First-principles data

Al4Ga4SSe7 (space group P3m1), neutral Se_Ga center (site 1 of 4), 48-atom cell, from the pure elements by LDA (remark: doubtful: it includes the strain energy of another functional's geometry) -> E_f 2.42 eV
C6Hf4NbTi (space group P3m1), neutral Nb_Ti center, 48-atom cell, from the pure elements by PET-OMAD-S (machine-learned potential) -> E_f 0.05 eV